At the DFT (PBE) level, an isolated sheet of Re3 S5 Se1 (remark: doubtful: it includes the strain energy of another functional's geometry) shows an E_form of -0.33 eV per atom.